Computed values

- Ga5MgO8 (space group F-43m): SevenNet-0 (machine-learned potential) isotropic aggregate VP 6.521 km/s, vt (polycrystal) 3.221 km/s, Debye temperature ΘD from the average sound velocity 484.1 K
- ordered Sn1.75Si0.25GeC (space group Cm): PET-MAD-S 1.6 (machine-learned potential) isotropic aggregate VP 4.889 km/s, vt (polycrystal) 2.734 km/s, Debye temperature ΘD from the average sound velocity 329.7 K
- Ir6ScYB (space group F-43m): GGA-PBEsol isotropic aggregate VP 5.172 km/s, vt (polycrystal) 2.871 km/s, Debye temperature ΘD from the average sound velocity 389.9 K
- RhZrAs (space group F-43m): r²SCAN isotropic aggregate VP 5.542 km/s, vt (polycrystal) 2.821 km/s, Debye temperature ΘD from the average sound velocity 354.6 K
- InNi5 (space group Cmmm): GGA-PBEsol isotropic aggregate VP 5.513 km/s, vt (polycrystal) 2.790 km/s, Debye temperature ΘD from the average sound velocity 409.5 K
- NiIr2Fe (space group I-4m2): GGA-PBEsol isotropic aggregate VP 5.268 km/s, vt (polycrystal) 2.898 km/s, Debye temperature ΘD from the average sound velocity 415.2 K
- Cu5Co (space group Pm): GGA-PBEsol isotropic aggregate VP 5.281 km/s, vt (polycrystal) 2.598 km/s, Debye temperature ΘD from the average sound velocity 388.6 K
- CoFe5 (space group P2/m): GGA-PBEsol isotropic aggregate VP 6.318 km/s, vt (polycrystal) 3.457 km/s, Debye temperature ΘD from the average sound velocity 516.8 K